Computed values

r²SCAN run on RaMn2Bi2 (I4/mmm), V_Ra[0] center, 25-atom simulation cell finished: density of states within about 0.4 eV of the Fermi energy = 0.401 states/eV per atom, cell spin magnetic moment = 0.000 μ_B, maximum atom-resolved spin moment = 4.091 μ_B
AM05 run on Y2Ru3CoSi4 (P-4m2) finished: density of states within about 0.4 eV of the Fermi energy = 0.507 states/eV per atom
GGA-PBEsol run on Y2Pd2In (P4/mbm) (remark: doubtful) finished: density of states within about 0.2 eV of the Fermi energy = 0.481 states/eV per atom
GGA-PBEsol run on Ca5Mg (P-6m2) finished: density of states within about 0.4 eV of the Fermi energy = 1.230 states/eV per atom
GGA-PBEsol run on Cs2PbO2 (P-1), K_Cs center (site 3 of 4), 1 of 16 replaced finished: energy of substitution = 0.08 eV
HSE06 run on Ca2Zn3Ge (Pmc21) finished: calculated electronic band gap = 0.00 eV
WC run on CoPt5 (P-62m), (10-10) surface, 4.1 Å film finished: magnetic moment = 0.69 μ_B/atom
PBEsol+D3(BJ) run on CdSbO2F (P21/m), two-dimensional structure, 1-layer-thick film finished: VBM depth below vacuum = 6.12 eV
r2SCAN+SOC run on La6SnBi (P4/mmm), Mg_Sn center, 1 of 4 replaced finished: density of states within about 0.4 eV of the Fermi energy = 1.194 states/eV per atom
HISS run on CaSnTeO6(11-20) slab (P312), film 5.3 angstroms in thickness finished: electron affinity χ = 4.58 eV
MACE-MPA-0 (machine-learned potential) run on Nb5Sn(100) slab (Cmmm), film 6.9 angstroms in thickness finished: surface energy σ = 1.88 J m⁻²
HSE06 run on RbCuFCl2 (I4/mcm) (remark: doubtful: it includes the strain energy of another functional's geometry) finished: formation energy from the elements = -1.46 eV per atom
DD-r2SCANH run on Ca2BeN2 (I4/mmm) finished: calculated widest gap in the density of states around E_F = 2.502 eV, calculated gap between the highest occupied and lowest unoccupied levels = 2.502 eV
r2SCAN+SOC run on La3GaAl3 (P-1) (remark: doubtful: the cells may differ in a second way, such as a distortion that only some of them made, so their differences needn't come from the stated change) finished: density of states within about 0.4 eV of the Fermi energy = 0.601 states/eV per atom
LDA run on Co6BSnPb (F-43m) finished: magnetic moment = 0.34 μ_B/atom
r²SCAN run on BaCu2In(11-20) slab (R-3m), film 9.0 angstroms in thickness finished: mean NN distance = 2.709 angstrom, film thickness measured between the outermost atomic centers = 7.320 angstrom, minimum nearest-neighbour distance = 2.516 angstrom
PET-OMat-S (machine-learned potential) run on PrIrGe (Pnma) finished: volume = 20.5 A^3/atom
HSE06 run on ZrTiAg, slab cut parallel to the (101) plane, with a thickness of about 10 Å finished: work function = 3.68 eV
r²SCAN run on Rb5ClI4(001) slab (Immm), film 12.7 angstroms in thickness finished: surface energy σ = 0.20 J m⁻²
r2SCAN+SOC run on SnGe3S2Te2 (Pm), Se substituting for S (5-fold site), 1 in 8 (remark: doubtful: it includes the strain energy of another functional's geometry) finished: energy of substitution = 0.02 eV
PET-MAD-S 1.6 (machine-learned potential) run on Ti5Sn3 (P63/mcm), Bi_Ti center (8-fold site), 1 of 20 replaced finished: energy of substitution = 3.28 eV
r²SCAN run on Ba5AgZn4(110) slab (P4/mmm), film 8.5 angstroms in thickness finished: mean NN distance = 3.432 angstrom, film thickness measured between the outermost atomic centers = 5.811 angstrom, minimum nearest-neighbour distance = 3.333 angstrom
HSE06 run on Pd2Sn (P-62m), V_Sn[0] center (9-fold site), 27-atom simulation cell finished: density of states within about 0.4 eV of the Fermi energy = 0.306 states/eV per atom
GGA-PBEsol run on FePt2Au(110) slab (P4/mmm), film 7.8 angstroms in thickness finished: surface energy σ = 2.02 J m⁻²
PBEsol+D3 run on BaGa2B2O7 (Cmcm), In substituting for Ga, 1 in 4 finished: calculated widest gap in the density of states around E_F = 3.680 eV, calculated gap between the highest occupied and lowest unoccupied levels = 3.680 eV
r²SCAN run on AuAg2SiSe4 (I-42m), (100) surface, 5.8 Å film finished: mean NN distance = 2.357 angstrom, film thickness measured between the outermost atomic centers = 6.057 angstrom, minimum nearest-neighbour distance = 2.236 angstrom
r²SCAN run on TiNb2Si6 (C222), In_Si center (next to 4 Nb, 9 Si and 1 Ti), 1 of 24 replaced finished: unit cell dimension a = 4.789 angstrom, unit-cell edge length b = 8.330 angstrom, lattice parameter c = 6.612 angstrom, ⟨d⟩ from the doped site to its 14 NNs = 2.904 angstrom, relative change in mean atomic volume = 1.929 %
HSE06 run on Ba6GaBiSb (P-6) finished: density of states within about 0.4 eV of the Fermi energy = 0.820 states/eV per atom
r²SCAN run on MoCoPt14 (P4/mmm), neutral Pt vacancy (site 4 of 5), 32-atom cell finished: density of states within about 0.4 eV of the Fermi energy = 1.019 states/eV per atom, near-E_F spin polarization = -0.85 %, cell spin magnetic moment = 5.756 μ_B, maximum atom-resolved spin moment = 2.325 μ_B
GGA-PBEsol run on Sr2YCu3O6, slab cut parallel to the (101) plane, around 11 Å in thickness, indices relative to the ordered structure's axes, outermost Cu exchanged for Au finished: mean NN distance = 2.001 angstrom, out-of-plane distance between the outermost atoms = 12.72 angstrom, d_NN between a substituted site and the rest of the film = 1.948 angstrom
evGW0@r2SCAN run on Cu2ZnSiSe4 (Pmn21) finished: calculated widest gap in the density of states around E_F = 1.246 eV, calculated gap between the highest occupied and lowest unoccupied levels = 1.246 eV [expt.: band gap 2.2 eV (wurtz-stannite, 300 K, indirect)]
GGA-PBEsol run on Ga2AlSb3 (Pmm2), V_Sb[0] center (site 1 of 4), 24-atom supercell, referenced to the pure elements (remark: doubtful) finished: defect formation enthalpy ΔH_f = 3.02 eV